[r²SCAN] AgVS2 [C2/m]: average volume per atom = 18 Å^3/atom
[r2SCAN+U] Mn4CrO8 [C2/m]: average volume per atom = 11 Å^3/atom
[r²SCAN] NiZnGa [Pmmm]: average volume per atom = 15 Å^3/atom
[r²SCAN] BaSr2Ni [Pnna]: average volume per atom = 44 Å^3/atom